Simulation summary

* monoclinic Pt3CoTi4Si4 (space group No. 6), neutral Ti-on-Pt antisite (site 3 of 3), 24-atom cell: DFT-HSE06 DOS near EF (about ±0.4 eV) 0.400 states/eV per atom
* hexagonal PtY2Si3 (space group No. 191), Y-site Ti (next to 12 Si), 1 in 8: DFT-HSE06 DOS near EF (about ±0.4 eV) 0.256 states/eV per atom
* rhombohedral ZnAuMgBa (space group No. 160): DFT-HSE06 DOS near EF (about ±0.4 eV) 0.487 states/eV per atom
* BaMgCu2Si2 (space group P-3m1), Zn substituting for Cu, 25% Zn: r2SCAN+SOC DOS near EF (about ±0.4 eV) 0.367 states/eV per atom
* rhombohedral InIr2Sc4 (space group No. 166), Ir-site Pd, 1 in 8: BEEF-vdW DOS near EF (about ±0.4 eV) 0.652 states/eV per atom
* hexagonal TiNbCSn (space group No. 187), Sn-site Ga (next to 6 Nb and 6 Sn), 1 in 8: TPSS DOS near EF (about ±0.4 eV) 0.496 states/eV per atom
* tetragonal AlZnCu2Se4 (space group No. 121), neutral Zn vacancy defect, 32-atom cell: r2SCAN+SOC DOS near EF (about ±0.4 eV) 0.577 states/eV per atom
* monoclinic NiCo6Ti5 (space group No. 12): r2SCAN+rVV10 DOS near EF (about ±0.4 eV) 0.731 states/eV per atom